C diffusion along the Σ5 (001) twist grain boundary in bcc Mo | DFT (PBEsol) (remark: the same calculation in r2SCAN missed its lab check) | interstitial C migration energy along [310] 1.92 eV | interstitial C migration energy along [-130] 1.92 eV
glassy InGaZnO4, reaction Ga-O + H2O → Ga-OH + H-O of one molecule with one Ga-O bond, attack on Ga with 5 O ligands, at one bond of length 1.91 Å selected for a low TS, leaving O attached to 2 Ga and 1 In at 104° and 105° relative to the bond | rev-vdW-DF2 on r2SCAN+rVV10 geometries (remark: the same calculation in r2SCAN+rVV10 missed its lab check on reaction energies; a learned potential made the glass; other bonds change too; the search is unsure in glasses with a metal) | overall reaction energy from the free gas molecule and guest-free glass to the product (negative if downhill) -0.41 eV
Ru(Me-amd)(CO)2 adsorbed on Ru(10-15) precovered with 23.6 B per nm², 1.69 nm² cell, Me-amd: N,N'-dimethylacetamidinate | rev-vdW-DF2 (remark: this method missed its lab check on clean surfaces; the search may have missed a lower arrangement of the layer) | ΔE_form, energy zero set by solid Ru and CH4, NH3, H2O and H2 gases 4.16 eV
β-phase Si3N4(0001) with surface group densities of 6.0 nm⁻² (NH2) and 6.0 nm⁻² (NH), reaction N-H* + N-SiHCl2* → (N)2SiHCl* + HCl (later ligand exchange; following N-H* + SiHCl3 → N-SiHCl2* + HCl; the grafted Si is bonded to one NH of the surface), 1.50 nm² surface cell | ωB97M-V//r2SCAN+rVV10 (remark: r2SCAN+rVV10 missed its lab check on barriers; a higher saddle may lie on the way; the path ends above the lowest product, and the step's own rise may be far lower; the saddle covers only a later part of the step) | overall kinetic barrier for reaction and desorption (largest cumulative climb between any state and a later one) 1.86 eV
Si(100)-(2×1), with one H on each dimer atom, V atom (in Cl2OV; bonded to O and 2 Cl, and to Si of the surface) of the adsorbed product of the step Si-H* + VOCl3 → Si-VOCl2* + HCl, coverage 0.85 per nm² | r2SCAN on r2SCAN+rVV10 geometries (remark: the product may have lower forms) | ground-state partial charge on V from Bader analysis 1.66 e
vacant O site near the interface of SiO2 on the (001) surface of Si0.5Ge0.5 strained to Si, 0.9 Å into the Si0.5Ge0.5 from interface 1, total charge 0, reaction: Si-Si + HF → Si-F + H-Si | RPBE (remark: one path at one site in one model; the reactants have a lower arrangement; not checked against measurements) | relative energy of the initial state (zero: separated neutral site and HF gas molecule) 0.48 eV
amorphous In-Ga-Zn oxide (In:Ga:Zn = 3:2:1), Ga atom (bonded to 4 O; 3.80 Å from the defect) at an O vacancy (charge 0; the missing O was bonded to 1 In, 1 Ga and 1 Zn; nearest metals Zn at 1.6 Å, Ga at 1.6 Å, In at 2.2 Å, Ga at 3.2 Å and Ga at 3.7 Å) | HSE06 on r2SCAN geometries (remark: such values missed their lab check; a learned potential made the glass) | C_Q(⁷¹Ga) -18.0 MHz
reaction SiCH3* → CH3* + Si* on Ni/Si-terminated NiSi(010) (axes b < a < c) | RPBE//rev-vdW-DF2 (remark: not checked against measurements) | reaction energy for separately adsorbed reactants and products 0.19 eV
2H-MoTe2 [No. 194], Ba_Mo center | r2SCAN+rVV10 | barium Bader net charge at a total defect charge of +1 1.10 e | barium Bader net charge at a total defect charge of -1 1.07 e
BN [F-43m], Be on B's site next to a vacancy of N, charge +1, spin 1/2, about C3v symmetry, nucleus: B with 3 N at 1.49 Å, with the most spin, mean of 3 alike | r2SCAN on HSE06 geometries (remark: in a test radical the isotropic part was over 25% off the all-electron value) | a_iso(¹¹B) 26.1 MHz | axial part b of the boron-11 hyperfine tensor (where A∥ = a + 2b) 11.4 MHz
bulk crystalline CaF2 [Fm-3m], etch reaction CaF2(s) + HI(g) → CaFI(g) + HF(g) | ωB97M-V//r2SCAN+rVV10 (remark: only r2SCAN+rVV10 has a lab check's verdict) | overall reaction energy, normalized per atom removed 4.16 eV
hydroxylated β-Ga2O3(010), with 5.8 terminal OH and 5.8 bridging OH per nm², etch step *Ga + *OH + HBr(g) → *Ga-Br + H2O(g) (HBr turning OH into H2O), 1.37 nm² cell | RPBE//r2SCAN+rVV10 (remark: not checked against measurements) | adsorption energy E_ads before reaction (negative = exothermic) 0.23 eV | ΔE_rxn with reactants and products at infinite separation -0.01 eV | energy of the separated products relative to the separated reactants for the best site found -0.62 eV | E(adsorbed products) − E(separated reactants) -0.58 eV
wurtzite AlN, Ti_i center, q = +2, S = 2/2, n_def = 1×10²⁰ cm⁻³, without phonon–carrier scattering, orientational average | HSE06 (partly with r2SCAN force constants) + T-matrix and Boltzmann transport (remark: the same calculation in r2SCAN missed its lab check on dopants that give free carriers; the defect's scattering is probably a little low; leaves out scattering by the defect's spin or reorientation) | 200 K lattice thermal conductivity 227 W/m·K | 400 K lattice thermal conductivity 115 W/m·K | 600 K lattice thermal conductivity 81.5 W/m·K
the gas-phase dissociative ionization e⁻ + MnCp(CO)(PH3) → Mn(CO)(PH3) + Cp⁺ + 2 e⁻ | PBE0-D3(BJ)//ωB97X-D3(BJ) (remark: not checked against measurements; a ground state's spin is unsure) | thermochemical reaction threshold ΔE(0 K) 11.75 eV
monoclinic ZrO2, Ge_Zr-N_O, lowest-energy configuration for each charge state | DFT (r2SCAN) (remark: not checked against measurements) | V_rel (q = -1, E_F = VBM) 2.7 Å^3 | relaxation volume for q = -1, E_F at the CBM 2.6 Å^3 | dE_f/dε_∥ ((001) biaxial strain, tension positive, charge state -1, E_F = E_VBM) 36 meV/% | dE_f/dε (uniaxial stress ∥ [100], tensile ε > 0, q = -1, E_F = E_VBM) -82 meV/%
a-In-Ga-Mg-O (In:Ga:Mg = 1:1:1) containing an H_i defect, q = -1, O–H group with O–Mg = 2.11 Å, O–In = 2.18, 2.40 Å, H···O = 1.6 Å to the next O | DFT (r2SCAN) (remark: a learned potential made the glass; this method's wavenumbers just missed their lab check) | O-H stretching mode frequency (harmonic) 2678 1/cm | oxygen–hydrogen bond length 1.020 Å | Bader charge of H 0.63 e
SiO2/4H-SiC(1-100) stack, Si atom (bonded to 3 O at 1.65 to 1.72 Å; 1.5 Å from the defect's centre; 5.5 Å into the amorphous SiO2 from the interface) at an O vacancy (charge 0; 4.6 Å into the amorphous SiO2 from the interface) in a stack | PBEsol ΔSCF on HSE06 geometries (remark: atoms' shifts narrowly missed their lab check; one small model of the interface; the frozen core made Si's shifts 12% too large in test molecules) | ΔBE (Si 2p, same atom, with defect minus without) -0.94 eV | Si 2p binding-energy shift excluding final-state screening, vs. the same atom with no defect -0.05 eV | final-state component of the Si 2p CLS vs. the same atom in the defect-free cell -0.89 eV
reaction H2* → 2 H* on Al/Cu-terminated θ-CuAl2(101) | optB88-vdW//rev-vdW-DF2 (remark: the same calculation in rev-vdW-DF2 missed its lab check; only an estimate, as no saddle converged) | energy barrier for the surface reaction from the adsorbed initial state 0.79 eV | E_a,app (from the gas-phase reactant) 0.73 eV
amorphous InZnO_x (In/Zn = 1/5), O atom (bonded to 1 In and 3 Zn at 1.99 to 2.19 Å), undefected host, quenched structure no. 3 | HSE06 on r2SCAN geometries (remark: such values missed their lab check; a learned potential made the glass) | C_Q(¹⁷O) -3.05 MHz
amorphous In-Zn oxide (In:Zn = 2:1), In atom (bonded to 5 O; to 6 O without the defect; 2.44 Å from the defect) at an O vacancy holding one H (charge +1; as H on metal; the missing O was bonded to 4 In; nearest metals In at 1.9 Å, In at 2.1 Å, In at 2.4 Å, In at 2.6 Å and In at 3.3 Å) | HSE06 on r2SCAN geometries (remark: such values missed their lab check, which had only other elements; a learned potential made the glass) | ¹¹⁵In quadrupole coupling C_Q (eQV_zz/h) 271 MHz
4H-SiC (P63mc) at a substitutional In doping level of 7.6×10²⁰/cm³ (1.56% of Si lattice sites), neutral dopant in a periodic supercell, hexagonal site with 4 C neighbors, undoped r2SCAN lattice parameters, 3m site symmetry, without SOC | DFT (r2SCAN) (remark: not checked against measurements; another form is close in energy, and other methods may prefer it; its carriers are neither clearly free nor bound) | shift of the conduction band minimum on doping, referenced to the host atomic cores 0.054 eV | retained spectral weight at the conduction band minimum (CBM) 98 % | indium character of the conduction band edge 0.9 % | CBM exchange splitting ΔE_ex (minority − majority) 0.002 eV
gaseous NiF(iPr-amd), name: (N,N'-diisopropylacetamidinato)fluoronickel | ωB97M-V//ωB97X-D3(BJ) | nickel 3d content of the orbital containing the added electron in the relaxed negative ion 92 % | √⟨r²⟩ of the excess-electron orbital at the anion's equilibrium structure 0.9 Å
reactant complex (RC) of the protolysis Si(CH3)2(OH)2(g) + H2O(g) → Si(CH3)(OH)3(g) + CH4(g), singlet state | r2SCAN-D4//ωB97X-D3(BJ) (remark: not checked against measurements) | relative enthalpy at 298 K (vs. separated reactants) -28.3 kJ/mol
8-formula-unit perovskite BaTiO3 cell containing 1 Mg and 1 W in place of Ti atoms, lowest-energy ordering found, stress-free Cm structure, pseudocubic setting with a ≤ b ≤ c, clamped single-domain response at 0 K | r2SCAN+rVV10 with PBEsol's Born charges and ε∞ (remark: this method missed its lab check; seems to include a switch that may be irreversible; the cell is polar, so this may be a frozen ferroelectric's response) | secant permittivity along b between ±1 MV/cm 128 | polarization change ΔP along b under a field of 1 MV/cm applied in the stiffer sense 5.10 μC/cm² | energy storage density at 1 MV/cm along b, in the stiffer direction 2.28 J/cm³ | ΔP_b from 0 to 1 MV/cm (E ∥ b, softer sense) 17.45 μC/cm² | charged energy density for a b-axis field of 1 MV/cm with the dielectrically softer polarity 5.76 J/cm³
silylated alpha-cristobalite SiO2 (101) surface, 2.4 O-SiMe3 and 2.4 OH per square nanometer, etch step (*O)Si(CH3)3 + HF(g) + MeOH(g) → (*O)SiF(CH3)2 + CH3OH(g) + CH4(g) (HF replacing CH3, with MeOH as the proton's relay), 1.63 nm² surface cell | rev-vdW-DF2//r2SCAN+rVV10 (remark: not checked against measurements; a better way to the gas may need less) | total desorption energy of both gaseous products 0.87 eV
a-HfO2/a-SiO2 capacitor with TiN(001) top and bottom electrodes and an extra 1.7 O atoms per nm², F on O's site (2.1 Å into the amorphous HfO2 from the electrode's outer plane; nearest its centre are F at 0.0 Å, Hf at 2.0 Å and Hf at 2.2 Å) in a stack | PBEsol on r2SCAN geometries (remark: atoms' shifts narrowly missed their lab check; one small model of the interface; the stack has a lower, rebuilt form) | average initial-state N 1s BE shift due to the defect for 2 atoms 2.9 Å from its center 0.07 eV | initial-state N 1s binding energy shift due to the defect, for a single atom 3.1 Å from the defect centre 0.04 eV | initial-state O 1s binding energy shift due to the defect, for a single atom 3.1 Å from the defect centre 0.07 eV | initial-state O 1s binding energy shift due to the defect, for a single atom 3.2 Å from the defect centre 0.15 eV | initial-state N 1s binding energy shift due to the defect, for a single atom 3.2 Å from the defect centre 0.04 eV | initial-state O 1s binding energy shift due to the defect, for a single atom 3.3 Å from the defect centre 0.05 eV
diamond-cubic Ge [No. 227], Sn_Ge-H_i, at the measured lattice, charge 0, spin 1/2, about C3v symmetry, nucleus: Ge with 1 H at 1.64 Å, 3 Ge at 2.45 Å and 1 Sn at 2.84 Å, 2.84 Å from the atom with the most spin | hybrid DFT (HSE06) (remark: this charge is never the stable one; sensitive to the k-mesh) | N↑ − N↓ in the atom's Voronoi cell 0.029 electrons | atomic s spin population ρ_s (PAW sphere) -0.004 electrons | l = 1 component of the spin population in the atom's PAW sphere -0.028 electrons | integrated d spin density inside the atomic PAW sphere 0.030 electrons
bixbyite In2O3 [No. 206], Zr_In-O_i, charge -1, C1 symmetry, local vibrational mode: the 5th highest of 5, mostly of atoms other than the defect's O | DFT (r2SCAN) (remark: may lie within the host's longitudinal optical band) | fraction of the mode's kinetic energy on one O atom 2.58 Å from the defect O atom 0.18 | fraction of the mode's kinetic energy on one O atom 2.64 Å from the defect O atom 0.13 | fraction of the mode's kinetic energy on one O atom 2.66 Å from the defect O atom 0.06 | KE(defect O)/KE(mode) 0.03
HCl attack on a Ge(OH)-OGeOH cluster representing GeO with Ge–O bond rupture in aqueous medium, associative alternative to the most favorable pathway found, 1 M etchant as a preformed complex, 3 added explicit waters | LC-ωPBE-D3(BJ)/SMD//B3LYP-D4 (remark: this method missed its lab check; rough, as a constrained structure stands in for a saddle) | effective activation Gibbs energy at 25 °C (maximum rise above the lowest preceding minimum, reactants included) 25.5 kJ/mol
amorphous In-Ga-Zn oxide (In:Ga:Zn = 2:3:1), O atom (bonded to 1 In, 1 Ga and 2 Zn at 1.87 to 2.38 Å), defect-free, quenched sample 4 | HSE06 on r2SCAN geometries (remark: such values missed their lab check; a learned potential made the glass) | C_Q(¹⁷O) -2.79 MHz
Ge(001)–Al2O3 interface, Ge dangling bond (backed by three Ge) with N in place of the Ge (charge 0; 1.1 Å into the Ge from the interface; nearest its centre are N at 0.0 Å, Ge at 1.9 Å and Ge at 1.9 Å) in a stack | PBEsol on HSE06 geometries (remark: atoms' shifts narrowly missed their lab check; one small model of the interface) | initial-state Ge 2p core-electron binding energy shift (ΔCEBE) induced by the defect on one atom lying 1.9 Å from its centre, the lower in value of 2 classes at that radius 0.27 eV | initial-state Ge 2p core-level shift (CLS) in binding energy due to the defect for a single atom at 1.9 Å from its centre (higher in value of 2 inequivalent sites there) 0.36 eV | initial-state Ge 2p binding energy shift due to the defect, for a single atom 2.0 Å from the defect centre 0.20 eV | initial-state O 1s binding energy shift due to the defect, for a single atom 2.8 Å from the defect centre 0.22 eV | average initial-state Ge 2p BE shift due to the defect for 2 atoms 3.3 Å from its center -0.07 eV | initial-state O 1s binding energy shift due to the defect, for a single atom 3.4 Å from the defect centre -0.12 eV
rutile GeO2 (P42/mnm) doped with H on 1.04% of the O sites (7.5×10²⁰ cm⁻³), regularly spaced neutral dopants, constrained to the pristine r2SCAN cell, no SO coupling | LAK on r2SCAN geometries (remark: not checked against measurements) | valence-band shift ΔE_v relative to the undoped crystal, aligned at the host cores -0.029 eV | spectral weight retained by the valence band edge 96 % | proportion of the VBM wavefunction residing on H 0.0 % | shift of the conduction band minimum on doping, referenced to the host atomic cores 0.093 eV | retained spectral weight at the conduction band minimum (CBM) 98 % | hydrogen character of the conduction band edge 0.7 %